According to r²SCAN, tetragonal Au3Hf2 (I4/mmm, #139) has an interband ε2 (0.5 eV) of 34, an interband ε2 (0.75 eV) of 27, an interband ε2 (1 eV) of 25, an interband ε2 (1.25 eV) of 24, an interband ε2 (1.5 eV) of 24 and an interband ε2 (2 eV) of 17.

According to r²SCAN, Ba2PtCu6Ga (R-3m) has an interband ε2 (3 eV) of 7.8 and an interband ε2 (5 eV) of 5.5.

According to r²SCAN, tetragonal MgSnTm (I4/mmm, #139) has an interband ε2 (3 eV) of 14 and an interband ε2 (5 eV) of 7.9.

At the r²SCAN level, monoclinic Ca2InZn3 (Cm, #8) shows an interband ε2 (3 eV) of 7.7 and an interband ε2 (5 eV) of 4.7.

At the r²SCAN level, orthorhombic Al5CaIr2 (Immm, #71) shows an interband ε2 (0.5 eV) of 80, an interband ε2 (0.75 eV) of 46, an interband ε2 (1 eV) of 38, an interband ε2 (1.25 eV) of 30, an interband ε2 (1.5 eV) of 21 and an interband ε2 (2 eV) of 13.

According to r²SCAN, monoclinic AgZn (Cm, #8) has an interband ε2 (0.5 eV) of 65, an interband ε2 (0.75 eV) of 46, an interband ε2 (1 eV) of 41, an interband ε2 (1.25 eV) of 25, an interband ε2 (1.5 eV) of 16 and an interband ε2 (2 eV) of 14.

At the r²SCAN level, tetragonal Ni4Zn8Zr (I4/mmm, #139) shows an interband ε2 (3 eV) of 13 and an interband ε2 (5 eV) of 7.3.

At the r²SCAN level, orthorhombic Ba3Ga4Sn4 (Immm, #71) shows an interband ε2 (3 eV) of 15 and an interband ε2 (5 eV) of 6.3.

According to r²SCAN, orthorhombic Si4TiZr (Amm2, #38) has an interband ε2 (3 eV) of 21 and an interband ε2 (5 eV) of 16.

According to r²SCAN, tetragonal AlRu5Si4 (P4/mmm, #123) has an interband ε2 (3 eV) of 14 and an interband ε2 (5 eV) of 7.5.

According to r²SCAN, cubic Tc2TiV (Fm-3m, #225) has an interband ε2 (3 eV) of 31 and an interband ε2 (5 eV) of 17.

At the r²SCAN level, orthorhombic La2NiS (Cmcm, #63) shows an interband ε2 (3 eV) of 6.6 and an interband ε2 (5 eV) of 4.9.

According to r²SCAN, monoclinic Au8MgPt2 (C2/m, #12) has an interband ε2 (3 eV) of 9.1 and an interband ε2 (5 eV) of 5.5.

At the r²SCAN level, monoclinic In3Ir2Sr4 (C2/m, #12) shows an interband ε2 (3 eV) of 8.6 and an interband ε2 (5 eV) of 4.1.

According to r²SCAN, V6W5Al (Cmmm) has an interband ε2 (0.5 eV) of 94, an interband ε2 (0.75 eV) of 69, an interband ε2 (1 eV) of 77, an interband ε2 (1.25 eV) of 57, an interband ε2 (1.5 eV) of 34 and an interband ε2 (2 eV) of 26.

At the r²SCAN level, orthorhombic FeMnZn2 (Cmmm, #65) shows an interband ε2 (0.5 eV) of 45, an interband ε2 (0.75 eV) of 31, an interband ε2 (1 eV) of 24, an interband ε2 (1.25 eV) of 21, an interband ε2 (1.5 eV) of 17 and an interband ε2 (2 eV) of 14.

According to r²SCAN, orthorhombic AgAu2Ca2In3Y (Amm2, #38) has an interband ε2 (3 eV) of 13 and an interband ε2 (5 eV) of 4.4.

At the r²SCAN level, orthorhombic B2Os shows an interband ε2 (0.5 eV) of 7.2, an interband ε2 (0.75 eV) of 9.7, an interband ε2 (1 eV) of 11, an interband ε2 (1.25 eV) of 15, an interband ε2 (1.5 eV) of 21 and an interband ε2 (2 eV) of 26.

At the r²SCAN level, monoclinic CNTi6 (C2/m, #12) shows an interband ε2 (3 eV) of 13 and an interband ε2 (5 eV) of 8.1.

At the r²SCAN level, tetragonal Ir2MgTi2 (P4/mbm, #127) shows an interband ε2 (3 eV) of 18 and an interband ε2 (5 eV) of 14.

At the r²SCAN level, tetragonal Al4GePt3Sr2 (P-4m2, #115) shows an interband ε2 (0.5 eV) of 68, an interband ε2 (0.75 eV) of 37, an interband ε2 (1 eV) of 33, an interband ε2 (1.25 eV) of 30, an interband ε2 (1.5 eV) of 24 and an interband ε2 (2 eV) of 19.

According to r²SCAN, hexagonal CuNi3Sc2 (P63/mmc, #194) has an interband ε2 (3 eV) of 11 and an interband ε2 (5 eV) of 7.5.

According to r²SCAN, orthorhombic Lu7Te (Cmcm, #63) has an interband ε2 (3 eV) of 12 and an interband ε2 (5 eV) of 5.4.

According to r²SCAN, orthorhombic Pd3Zr2 (Cmcm, #63) has an interband ε2 (3 eV) of 13 and an interband ε2 (5 eV) of 13.